Calculated properties

Formula & System & Method & Remark & Soft-mode frequency along a [cm-1] & Soft-mode frequency along b [cm-1] & Soft-mode frequency along c [cm-1] & Soft-mode share of the ionic permittivity along a & Soft-mode share of the ionic permittivity along b & Soft-mode share of the ionic permittivity along c \\
\hline
KNbO$_{3}$ perovskite & epitaxial (001) film, in-plane biaxial strain of -1%, monoclinic Cm, pseudocubic a ≤ b & r2SCAN+rVV10 & this method missed its lab check; functionals give different space groups; the cell is polar, so this may be a frozen ferroelectric's response; r2SCAN+rVV10 missed a lab check of how strain shifts anatase's soft mode & 121 & 121 & 294 & 0.57 & 0.57 & 0.66 \\
Sr-deficient perovskite SrTiO$_{3}$ with 1 Sr-site vacancy and 2 Sr-site La per 4 f.u. & lowest arrangement found, stress-free, space group Amm2, pseudocubic axes a ≤ b ≤ c & DFT-LDA & the same calculation in r2SCAN+rVV10 missed its lab check; the cell is polar, so this may be a frozen ferroelectric's response; omits the quantum motion that keeps real SrTiO3 non-polar & 40 & 74 & 56 & 0.46 & 0.14 & 0.19 \\
rutile TiO2 & (111) film clamped to the lattice of IrO2, space group Cm, the ideal rutile cell's axes a ≤ b & DFT (PBEsol) & the same calculation in r2SCAN+rVV10 missed its lab check; functionals disagree on whether it's polar; the cell is polar, so this may be a frozen ferroelectric's response; its symmetry isn't settled; r2SCAN+rVV10 missed a lab check of how strain shifts anatase's soft mode; undoped rutile TiO2 comes out much too soft & 34 & 34 & 15 & 0.19 & 0.19 & 0.21 \\
TiO$_{2}$ in the rutile structure with Al on 2 of the Ti sites and 1 O site left vacant in 16 formula units & lowest arrangement found, (110) film at 0% biaxial strain, space group Fmm2, the ideal rutile cell's axes a ≤ b & DFT-LDA & the same calculation in r2SCAN+rVV10 missed its lab check; functionals disagree on whether it's polar; for one orientation of the dopants; the cell is polar, so this may be a frozen ferroelectric's response; r2SCAN+rVV10 missed a lab check of how strain shifts anatase's soft mode; undoped rutile TiO2 comes out much too soft & 84 & 84 & 56 & 0.38 & 0.38 & 0.71 \\
Ba$_{2}$TiO$_{4}$ in the Ruddlesden-Popper structure & (001) film, -2% epitaxial strain, I4/mmm phase, ideal RP cell axes, a ≤ b & r2SCAN+rVV10 & this method missed its lab check; r2SCAN+rVV10 missed a lab check of how strain shifts anatase's soft mode & 140 & 140 & 187 & 0.95 & 0.95 & 0.52 \\
rutile TiO$_{2}$–HfO$_{2}$ with (001) superlattice ordering & period: 5 + 1 cation planes, stress: 0, space group: C2/m, axes: ideal rutile, a ≤ b & DFT-LDA & the same calculation in r2SCAN+rVV10 missed its lab check; the rutile cell can't hold a distortion that may lower it; undoped rutile TiO2 comes out much too soft & 35 & 35 & 63 & 0.66 & 0.66 & 0.72 \\
(Al, H) co-doped rutile TiO$_{2}$ (1 Ti-site Al and 1 interstitial H in 8 f.u.) & film orientation: (101), in-plane lattice: clamped to SnO$_{2}$, space group: P1, configuration: lowest in energy found, axes: ideal rutile cell & DFT (PBEsol) & the same calculation in r2SCAN+rVV10 missed its lab check; for one orientation of the dopants; the cell is polar, so this may be a frozen ferroelectric's response; r2SCAN+rVV10 missed a lab check of how strain shifts anatase's soft mode; undoped rutile TiO2 comes out much too soft & 51 & 51 & 51 & 0.55 & 0.56 & 0.33 \\
Sr-deficient perovskite SrTiO$_{3}$ with 1 Sr-site vacancy and 2 Sr-site Y per 4 f.u. & most stable configuration found, stress-free, Pm symmetry, pseudocubic setting (a ≤ b ≤ c) & r2SCAN+rVV10 & this method missed its lab check; the cell is polar, so this may be a frozen ferroelectric's response; omits the quantum motion that keeps real SrTiO3 non-polar & 107 & 282 & 133 & 0.14 & 0.28 & 0.42 \\
Ga-doped anatase TiO$_{2}$ with 2 Ga substituting for Ti and 1 oxygen vacancy per 16 formula units & most stable configuration found, cell and ions fully relaxed, P2/m symmetry, ideal anatase axes (a ≤ b) & r2SCAN+rVV10 & this method missed its lab check; its symmetry isn't settled & 268 & 238 & 327 & 0.53 & 0.53 & 0.38 \\
perovskite SrHfO3 with 6 Ca for Sr in 8 formula units & one quasi-random cell, stress-free, space group P21/m, pseudocubic axes a ≤ b ≤ c & r2SCAN+rVV10 & this method missed its lab check & 93 & 107 & 192 & 0.16 & 0.12 & 0.19 \\
Zn/Ta-substituted SrTiO$_{3}$ in the perovskite structure (1 Ti-site Zn and 2 Ti-site Ta per 4 f.u.) & stress-free P$\bar{1}$ structure, most stable ordering found, pseudocubic frame with a ≤ b ≤ c & DFT-LDA & the same calculation in r2SCAN+rVV10 missed its lab check; functionals disagree on whether it's polar; omits the quantum motion that keeps real SrTiO3 non-polar & 72 & 59 & 59 & 0.69 & 0.70 & 0.18 \\
Al-doped anatase TiO$_{2}$ with 2 Al substituting for Ti and 1 oxygen vacancy per 8 formula units & lowest arrangement found, (101) film at 0% biaxial strain, space group P-1, the ideal anatase cell's axes & r2SCAN+rVV10 & this method missed its lab check; the anatase cell is partly reconstructed; for one orientation of the dopants; r2SCAN+rVV10 missed a lab check of how strain shifts anatase's soft mode & 368 & 87 & 87 & 0.15 & 0.15 & 0.13 \\
rutile TiO$_{2}$–HfO$_{2}$ with (001) superlattice ordering & 3 and 1 cation planes in turn, stress-free, space group Imma, the ideal rutile cell's axes a ≤ b & DFT (PBEsol) & the same calculation in r2SCAN+rVV10 missed its lab check; undoped rutile TiO2 comes out much too soft & 166 & 166 & 51 & 0.71 & 0.71 & 0.73 \\
perovskite NaTaO3 & stress-free, space group Pnma, pseudocubic axes a ≤ b ≤ c & r2SCAN+rVV10 & this method missed its lab check; the soft mode is very sensitive to the pseudopotentials & 91 & 91 & 111 & 0.43 & 0.43 & 0.87 \\
Sr$_{3}$Ti$_{2}$O$_{7}$ in the Ruddlesden-Popper structure & (001) film, -1% epitaxial strain, I4/mmm phase, ideal RP cell axes, a ≤ b & DFT-LDA & the same calculation in r2SCAN+rVV10 missed its lab check; its symmetry isn't settled; r2SCAN+rVV10 missed a lab check of how strain shifts anatase's soft mode & 149 & 149 & 198 & 0.32 & 0.32 & 0.37 \\
TiO$_{2}$ in the rutile structure with Al on 2 of the Ti sites and 1 O site left vacant in 8 formula units & lowest arrangement found, (100) film clamped to the lattice of RuO2, space group Cm, the ideal rutile cell's axes & DFT-LDA & the same calculation in r2SCAN+rVV10 missed its lab check; functionals give different space groups; the cell is polar, so this may be a frozen ferroelectric's response; r2SCAN+rVV10 missed a lab check of how strain shifts anatase's soft mode; undoped rutile TiO2 comes out much too soft & 251 & 167 & 129 & 0.17 & 0.10 & 0.34 \\